First-principles data

compound & space group & case & method & remark & result \\
\hline
magnesium monoxide & - & defect pair of a H interstitial and a Ti atom occupying a Mg lattice site, charge -1, C3v symmetry, atom: the defect's H, with 1 Ti, 3 Mg and 4 O as neighbours & DFT-r2SCAN & - & Einstein frequency along the stiffest axis (all other atoms fixed) 1960 cm-1; middle principal Einstein frequency of the atom with the rest of the lattice held fixed 1597 cm-1; single-atom vibrational frequency in the softest direction with all other atoms frozen 1596 cm-1 \\
diamond (carbon) & - & defect pair of a substitutional O impurity and a substitutional Be impurity, charge -1, Cs symmetry, atom: the defect's Be, with 1 O and 3 C as neighbours & PBEsol at r2SCAN's lattice & - & Einstein frequency along the stiffest axis (all other atoms fixed) 991 cm-1 \\
o-hafnium(IV) oxide & No. 29 & defect pair of a Zr atom occupying a Hf lattice site and a Si atom occupying a Hf lattice site, charge 0, C1 symmetry, atom: the defect's Si, with 5 O as neighbours & HSE06 at r2SCAN's lattice & - & Einstein frequency along the stiffest axis (all other atoms fixed) 511 cm-1 \\
monoclinic zirconium(IV) oxide & - & defect pair of a N atom occupying an O lattice site and a Ge atom occupying a Zr lattice site, charge +4, at a 3-fold site of O, C1 symmetry, atom: the defect's N, with 2 O, 1 Ge and 1 Zr as neighbours & DFT-r2SCAN & - & Einstein frequency along the stiffest axis (all other atoms fixed) 1014 cm-1; middle principal Einstein frequency of the atom with the rest of the lattice held fixed 854 cm-1; single-atom vibrational frequency in the softest direction with all other atoms frozen 460 cm-1 \\
rhombohedral LaAlO3 & R-3c & N on O's site next to interstitial H, charge 0, C1 symmetry, atom: the defect's N, with 1 H, 2 Al and 2 La as neighbours & DFT-r2SCAN & - & Einstein frequency along the stiffest axis (all other atoms fixed) 989 cm-1; middle principal Einstein frequency of the atom with the rest of the lattice held fixed 637 cm-1; single-atom vibrational frequency in the softest direction with all other atoms frozen 436 cm-1 \\
β-gallium sesquioxide & No. 12 & defect pair of a N atom occupying an O lattice site and a Mg atom occupying a Ga lattice site, charge +3, at a 6-fold site of Ga and a 3-fold site of O, C1 symmetry, atom: the defect's N, with 2 O and 1 Ga as neighbours & DFT-r2SCAN & - & Einstein frequency along the stiffest axis (all other atoms fixed) 887 cm-1; middle principal Einstein frequency of the atom with the rest of the lattice held fixed 791 cm-1; single-atom vibrational frequency in the softest direction with all other atoms frozen 376 cm-1 \\
wurtzite GaN & P63mc & F on N's site next to Sn on Ga's site, charge +1, C1 but nearly Cs symmetry, atom: the defect's F, with 3 Ga as neighbours & DFT-r2SCAN & - & Einstein frequency along the stiffest axis (all other atoms fixed) 339 cm-1; middle principal Einstein frequency of the atom with the rest of the lattice held fixed 303 cm-1; single-atom vibrational frequency in the softest direction with all other atoms frozen 291 cm-1 \\
HfSiO4 & I41/amd & La on Hf's site next to Si on Hf's site, charge -2, C1 symmetry, atom: the defect's Si, with 3 O as neighbours & PBEsol at r2SCAN's lattice & - & Einstein frequency along the stiffest axis (all other atoms fixed) 448 cm-1 \\
h-BN & P63/mmc & O on N's site next to a vacancy of B, at the measured lattice, charge -1, C2v symmetry, atom: the defect's O, with 2 B as neighbours & DFT-PBEsol & - & Einstein frequency along the stiffest axis (all other atoms fixed) 977 cm-1 \\
bixbyite diindium trioxide & - & defect pair of a Zn atom occupying an In lattice site and a N atom occupying an O lattice site, charge -1, C1 symmetry, atom: the defect's N, with 3 In and 1 Zn as neighbours & DFT-r2SCAN & - & Einstein frequency along the stiffest axis (all other atoms fixed) 645 cm-1; middle principal Einstein frequency of the atom with the rest of the lattice held fixed 483 cm-1; single-atom vibrational frequency in the softest direction with all other atoms frozen 298 cm-1 \\
4H-SiC & P63mc & F on C's site next to Mg on Si's site, 4H polytype, charge -1, Cs symmetry, atom: the defect's F, with 1 Si and 1 Mg as neighbours & HSE06 at r2SCAN's lattice & - & Einstein frequency along the stiffest axis (all other atoms fixed) 653 cm-1 \\
elemental silicon & - & defect pair of a Li interstitial and a substitutional Al impurity, charge 0, C3v symmetry, atom: the defect's Li, with 1 Al and 9 Si as neighbours & DFT-r2SCAN & - & Einstein frequency along the stiffest axis (all other atoms fixed) 410 cm-1; middle principal Einstein frequency of the atom with the rest of the lattice held fixed 380 cm-1; single-atom vibrational frequency in the softest direction with all other atoms frozen 377 cm-1 \\
wurtzite AlN & P63mc & P on Al's site, charge -2, Cs symmetry, atom: the defect's P, with 2 N and 2 Al as neighbours & HSE06 at r2SCAN's lattice & - & Einstein frequency along the stiffest axis (all other atoms fixed) 407 cm-1 \\
hexagonal lanthanum sesquioxide & - & defect pair of a Sr atom occupying a La lattice site and a Si atom occupying a La lattice site, charge 0, C1 but nearly Cs symmetry, atom: the defect's Si, with 4 O as neighbours & DFT-r2SCAN & - & Einstein frequency along the stiffest axis (all other atoms fixed) 646 cm-1; middle principal Einstein frequency of the atom with the rest of the lattice held fixed 638 cm-1; single-atom vibrational frequency in the softest direction with all other atoms frozen 584 cm-1 \\
zirconium(IV) silicate & No. 141 & P atom occupying a Si lattice site, charge -1, Cs symmetry, atom: the defect's P, with 3 O and 1 Si as neighbours & DFT-r2SCAN & - & Einstein frequency along the stiffest axis (all other atoms fixed) 727 cm-1; middle principal Einstein frequency of the atom with the rest of the lattice held fixed 584 cm-1; single-atom vibrational frequency in the softest direction with all other atoms frozen 565 cm-1 \\
hafnium zirconate & No. 7 & defect pair of a Sc atom occupying a Hf lattice site and a C atom occupying an O lattice site, polar orthorhombic phase, Hf and Zr in alternate (001) planes, charge -1, at a 3-fold site of O, C1 symmetry, atom: the defect's C, with 1 O, 2 Zr, 1 Hf and 1 Sc as neighbours & DFT-r2SCAN & - & Einstein frequency along the stiffest axis (all other atoms fixed) 714 cm-1; middle principal Einstein frequency of the atom with the rest of the lattice held fixed 638 cm-1; single-atom vibrational frequency in the softest direction with all other atoms frozen 488 cm-1 \\
gallium monoarsenide & - & defect pair of a H interstitial and an O atom occupying an As lattice site, charge +2, Cs symmetry, atom: the defect's O, with 1 H and 2 Ga as neighbours & DFT-r2SCAN & - & Einstein frequency along the stiffest axis (all other atoms fixed) 906 cm-1; middle principal Einstein frequency of the atom with the rest of the lattice held fixed 384 cm-1; single-atom vibrational frequency in the softest direction with all other atoms frozen 263 cm-1 \\
alpha-quartz germanium(IV) oxide & - & defect pair of a H interstitial and a N atom occupying an O lattice site, charge 0, C1 symmetry, atom: the defect's N, with 1 H and 2 Ge as neighbours & DFT-r2SCAN & - & Einstein frequency along the stiffest axis (all other atoms fixed) 990 cm-1; middle principal Einstein frequency of the atom with the rest of the lattice held fixed 890 cm-1; single-atom vibrational frequency in the softest direction with all other atoms frozen 380 cm-1 \\
2H-WSe2 & P63/mmc & Cl on Se's site next to Cl on Se's site, 2H polytype, at the measured lattice, charge 0, D3h symmetry, atom: one of the defect's two Cl, with 3 W as neighbours & DFT-r2SCAN & the structure may be metastable in r2SCAN & Einstein frequency along the stiffest axis (all other atoms fixed) 242 cm-1; middle principal Einstein frequency of the atom with the rest of the lattice held fixed 209 cm-1; single-atom vibrational frequency in the softest direction with all other atoms frozen 206 cm-1 \\
α-quartz SiO2 & P3221 & Al on Si's site next to interstitial Cu, charge +1, C1 symmetry, atom: the defect's Al, with 4 O as neighbours & DFT-r2SCAN & - & Einstein frequency along the stiffest axis (all other atoms fixed) 675 cm-1; middle principal Einstein frequency of the atom with the rest of the lattice held fixed 552 cm-1; single-atom vibrational frequency in the softest direction with all other atoms frozen 390 cm-1 \\
tetragonal strontium titanium trioxide & - & defect pair of a H interstitial and a Ti vacancy, charge -3, C1 but nearly Cs symmetry, atom: the defect's H, with 1 O as neighbours & DFT-r2SCAN & the perfect host has unstable modes in r2SCAN & Einstein frequency along the stiffest axis (all other atoms fixed) 3506 cm-1; middle principal Einstein frequency of the atom with the rest of the lattice held fixed 630 cm-1; single-atom vibrational frequency in the softest direction with all other atoms frozen 623 cm-1 \\